Q: What does one-shot HSE06 on r²SCAN+rVV10 orbitals and geometries give for a free-standing (001) slab of monoclinic (P21/c) Hf0.5Zr0.5O2 with 6 cation layers (Hf and Zr in alternate planes, with 2 HF taken up on each face per 27 Å² cell) (remark: not checked against measurements; sensitive to the arrangement of H)?
A: The ionisation potential shift relative to the clean slab (measured from the bulk valence band maximum, averaged over the two faces) is -0.01 eV.

Q: What does optB86b-vdW on r²SCAN geometries give for Be on C's site in Ti2CN (I41/amd) (an ordered alloy) (remark: not checked against measurements)?
A: The Be impurity formation energy, referenced to bulk Be and diamond is 3.10 eV.